Computed values

1. AsGa4In2NP4 [P1], +0.5% biaxial strain in the (100) plane: HSE06 calculated band-gap energy 1.01 eV
2. C3HfMoTi [P3m1]: r²SCAN calculated band-gap energy 0.00 eV
3. Fe2Ga2S5 [P-3m1], +2.4% uniaxial strain along [11-20], other dimensions held: rVV10 (remark: not the ground state) calculated band-gap energy 0.00 eV
4. AlMo2Rh [Pmmm]: HISS calculated band-gap energy 0.00 eV
5. LuMgPO [R-3m]: HSE06 calculated band-gap energy 2.66 eV
6. CCr2LaSi2 [P4/mmm]: LDA+SOC calculated band-gap energy 0.00 eV
7. BaCuSe3Y [Cmcm], -3% biaxial strain in the (001) plane: r2SCAN-L calculated band-gap energy 1.05 eV
8. CaPdAg [Imma], on the lattice of CaPdCu: HSE06 calculated band-gap energy 0.00 eV
9. LuZr3 [P4/mmm]: r2SCAN-L calculated band-gap energy 0.00 eV
10. HSe2Y [P21/m]: GLLB-SC calculated band-gap energy 3.35 eV
11. Br2Cs2HfI4 [C2/m], on the lattice of Tl2HfBr2I4: LAK calculated band-gap energy 2.58 eV
12. ZnS (zinc sulfide) [P63mc], +1% uniaxial strain along [1-100]: LDA calculated band-gap energy 1.80 eV [lab value: unstrained ZnS (phase not stated): band gap = 3.66 eV (300 K, direct)]
13. BiK2ScTe4 [P2/m]: r²SCAN calculated band-gap energy 1.78 eV
14. Fr2NaGaCl6 [Fm-3m]: r2SCANh calculated band-gap energy 4.14 eV
15. CsFr3H4Pt2 [Amm2], +3% biaxial strain in the (100) plane, other dimensions held: r²SCAN calculated band-gap energy 1.57 eV
16. RuTiZr2 [I4/mmm]: WC calculated band-gap energy 0.00 eV
17. AlAs4Ga2In [Cm]: LDA calculated band-gap energy 0.25 eV
18. Cd4S5Sn [I4/mmm]: rev-vdW-DF2 calculated band-gap energy 0.00 eV
19. Cu2GaInS4 [I-4], +1.8% shear strain between [001] and [110]: HISS calculated band-gap energy 2.37 eV
20. Cl4PoTe3 [Cm]: r2SCAN+D3(BJ) calculated band-gap energy 0.87 eV
21. Ca4F4SeTe [Cmmm]: r2SCAN+D3(BJ) calculated band-gap energy 2.64 eV
22. Ca4Ni [Pm-3m]: WC calculated band-gap energy 0.00 eV
23. Al3CuRh2 [Cmmm]: HISS calculated band-gap energy 0.00 eV
24. Ag2In2S3Se [C2]: HSE06 calculated band-gap energy 1.40 eV